Computed values

| compound | space group | system | method | remark | ionization potential [eV] |
|---|---|---|---|---|---|
| HgTeSe2 | C2/m | sheet, 5 layers | TPSS | - | 4.98 |
| GeO6Pd2 | - | two-dimensional (2D) nanosheet | PBEsol | - | 7.84 |
| In4P3Sb | R3m | (11-20) facet, t_film = 6.4 Å | LDA | - | 5.24 |
| Cd4Se2Te3Zn | R3m | (11-20) facet, t_film = 8.8 Å | optPBE-vdW | - | 5.60 |
| AsGa3NP | Imm2 | (100) facet, t_film = 7.4 Å | r2SCAN | - | 4.95 |
| AlBiSe | - | two-dimensional (2D) nanosheet | WC | - | 4.31 |
| Cd2MgO3 | Cmc2_1 | (100) facet, t_film = 15.8 Å | r²SCAN+D3(BJ) | - | 6.01 |
| Br2ClCs3 | P-3m1 | (10-10) facet, t_film = 13.0 Å | vdW-DF3-opt2 | - | 4.98 |
| MnPdTe4 | C2/m | (010) surface, 4.0 Å film | r2SCAN | doubtful | 4.50 |
| BaSnZn | P6_3/mmc | (11-20) facet, t_film = 4.6 Å | r2SCAN | - | 3.07 |
| WMoS4 | Cm | sheet, 1 layer | r²SCAN+D3(BJ) | - | 6.02 |
| O6Sb2U | C2/m | two-dimensional (2D) nanosheet, 2L | rVV10 | - | 6.21 |
| In4AlP2Sb3 | Cm | (010) surface, 4.4 Å film | r2SCAN | - | 5.31 |
| MgO4Sn3 | C2/m | two-dimensional (2D) nanosheet, 2L | r2SCAN | - | 4.81 |
| PdSSn | P2_13 | (001) facet, t_film = 9.2 Å | HSE06 | - | 5.24 |
| InO8V2Y | I-4m2 | (100) facet, t_film = 10.5 Å | r2SCAN | - | 7.66 |
| O3PdSe | - | P_{O} (3-fold site) in a sheet, substitution level 1/18 | PBEsol | doubtful | 4.90 |
| O3SiZn | R3m | (11-20) facet, t_film = 11.0 Å | PBEsol+D3(BJ) | - | 6.83 |
| BaSe3Si | C2/m | (001) facet, t_film = 10.7 Å | r2SCAN | - | 5.21 |
| LiNaTe | P4/nmm | (100) facet, t_film = 9.0 Å | r2SCAN | - | 4.68 |
| PbS5Sn4 | I4 | (100) facet, t_film = 18.3 Å | r2SCAN | - | 4.56 |
| Cl6CsLiSn | P312 | (11-20) facet, t_film = 13.0 Å | HSE06 | - | 7.35 |
| BaPdO3 | C2/m | (100) surface, 4.9 Å film | PBEsol | - | 3.50 |
| VGe2O6 | C2/c | (001) surface, 5.2 Å film | HSE06 | doubtful | 6.15 |
| Ga2Al3N5 | C2/m | (100) surface, 9.8 Å film | r2SCAN | - | 4.80 |
| AgAlS2 | Pna2_1 | (010) facet, t_film = 3.9 Å | r2SCAN | - | 6.56 |
| In2Sb4Se4Te5 | Cm | two-dimensional (2D) nanosheet, 1-layer slab | rVV10 | doubtful | 5.33 |
| BiLuO3 | Pnma | (100) facet, t_film = 9.1 Å | PBEsol | - | 5.52 |
| Br4Cl2RuTl2 | C2/m | (110) facet, t_film = 11.3 Å | HISS | - | 7.30 |
| LiC2HO2 | P-1 | (010) facet, t_film = 4.7 Å | PBEsol | - | 6.16 |
| SSeSn | - | two-dimensional (2D) nanosheet | LDA | - | 6.44 |
| CdHg2Te3 | F222 | (110) surface, 6.0 Å film | LDA | - | 5.38 |